Ti3CdB4 (space group P-6m2) was studied in r2SCAN, where its highest Γ-point phonon frequency without LO–TO splitting equals 907 1/cm, its minimum optical vibrational frequency equals 82 1/cm and its root-mean-square vibrational frequency equals 495 1/cm. RhAgCs2Cl6 (space group Fm-3m) was studied in r2SCAN+rVV10, where its highest Γ-point phonon frequency without LO–TO splitting equals 307 1/cm, its position of the strongest Raman peak equals 307 1/cm, its Raman scattering efficiency of the strongest peak above 50 cm⁻¹ equals 11265.7 10⁻⁹ per cm and steradian, its total Raman scattering efficiency above 50 cm⁻¹ (excluding LO modes) equals 20471.2 10⁻⁹ per cm and steradian and its Raman peak area ratio A_strongest/A_total for non-LO modes above 50 cm⁻¹ equals 55 %. Pd5Ca (space group P6/mmm) was studied in r2SCAN, where its highest Γ-point phonon frequency without LO–TO splitting equals 273 1/cm, its minimum optical vibrational frequency equals 54 1/cm and its in-phase vibration frequency of Ca and its periodic replicas equals 132 1/cm. RbHI2 (space group I4/mcm) was studied in r2SCAN+rVV10, where its highest Γ-point phonon frequency without LO–TO splitting equals 774 1/cm, its phonon frequency ω of the strongest Raman-active mode with 120 < ω < 400 cm⁻¹ equals 147 1/cm, its differential Raman cross-section per unit volume of the most intense peak between 120 and 400 cm⁻¹ equals 202.6 10⁻⁹ per cm and steradian, its total Raman dS/dΩ (non-LO modes, 120–400 cm⁻¹) equals 315.5 10⁻⁹ per cm and steradian and its integrated intensity of the strongest Raman peak between 120 and 400 cm⁻¹ relative to the whole spectrum equals 31 %.